We ran PBE0@PBE on a sheet of PbZnTe2 and found that its IP is 6.14 eV.
We ran PBEsol on a sheet of W2Se3S and found that its IP is 5.28 eV.
When a sheet of WSeTe (+1.2% biaxial strain in its plane) is calculated with PBEsol, the IP is 4.90 eV.
When a two-dimensional structure of WTeO is calculated with PBE, the IP is 3.88 eV.
We ran HSE06 on a two-dimensional structure of Sc2As2SeS3Te2 (remark: doubtful) and found that its IP is 6.53 eV.
We ran PBE on a sheet of WMoS4 (+1.5% uniaxial strain in its plane, at right angles to a shortest lattice vector) and found that its IP is 5.83 eV.
When a two-dimensional structure of indium(II) telluride is calculated with r2SCAN+D4, the IP is 5.67 eV.
When a two-dimensional structure of SnGePCl (under an in-plane biaxial strain of +0.75%) is calculated with rev-vdW-DF2, the IP is 5.98 eV.
We ran PBE+D3(BJ) on a two-dimensional structure of diantimony tritelluride (under an in-plane biaxial strain of +1.5%) and found that its IP is 4.99 eV.
When a two-dimensional structure of W2SeTe3 (+3% in-plane uniaxial strain perpendicular to the shortest lattice vector) is calculated with HSE06@PBE (remark: doubtful), the IP is 4.81 eV.
When a two-dimensional structure of GeBiSbSe4 is calculated with HSE06@PBE, the IP is 5.79 eV.
We ran PBE0@PBE on a two-dimensional structure of InGaSe2 (under an in-plane biaxial strain of +1.5%) (remark: doubtful) and found that its IP is 6.69 eV.
We ran SCAN on a sheet of TiPt2S2Se4 (-1% uniaxial strain along a shortest lattice vector) (remark: doubtful) and found that its IP is 5.74 eV.
When a two-dimensional structure of hafnium(IV) sulfide is calculated with HSE06@PBE, the IP is 6.96 eV.
When a two-dimensional structure of GeInSbTe4 is calculated with PBEsol (remark: doubtful), the IP is 5.19 eV.
When a two-dimensional structure of BiSbBr6 is calculated with PBE+D3(BJ), the IP is 6.76 eV.
When a two-dimensional structure of Ti2S3Se (uniaxial strain of +1% parallel to the shortest primitive vector) is calculated with r²SCAN, the IP is 6.52 eV.
When a sheet of In2SeS (+1% biaxial strain in its plane) is calculated with optB88-vdW (remark: doubtful), the IP is 6.15 eV.
When a two-dimensional structure of molybdenum(IV) telluride is calculated with PBE, the IP is 4.84 eV.
We ran vdW-DF-cx on a two-dimensional structure of MoSTe (remark: doubtful) and found that its IP is 4.41 eV.
We ran HSE06@PBE on a sheet of BiSbTe3 (remark: doubtful) and found that its IP is 5.29 eV.
We ran rSCAN on a sheet of WMoTe4 and found that its IP is 4.95 eV.
We ran LDA on a two-dimensional structure of BiSbI6 (under an in-plane biaxial strain of +1.6%) and found that its IP is 6.39 eV.
When a two-dimensional structure of In6TeS2Se3 is calculated with PBE (remark: doubtful), the IP is 5.87 eV.